Simulation summary

We ran HSE06 on CsTlI2 [No. 123] and found that its calculated VBM–CBM gap is 3.41 eV. We ran r2SCAN+rVV10 on PbScInS4 [Pnma] and found that its calculated VBM–CBM gap is 1.75 eV. We ran GW (G₀W₀@r2SCAN) on titanite-type CaAlTaO5 and found that its calculated VBM–CBM gap is 6.37 eV. We ran HSE06 on KNa2Cu3Sb2 [No. 166] and found that its calculated VBM–CBM gap is 1.12 eV. When Mg6SnSi2 [No. 71] (spin polarization neglected) is calculated with r2SCAN, the calculated VBM–CBM gap is 0.35 eV. We ran r2SCAN+rVV10 on RbTa3Te3 [No. 11] and found that its calculated VBM–CBM gap is 0.00 eV. We ran DD-r2SCANH with spin-orbit coupling on LaIrS3 [No. 63] and found that its calculated VBM–CBM gap is 1.46 eV. When CuPt3O4 [No. 47] is calculated with r2SCAN, the calculated VBM–CBM gap is 0.00 eV.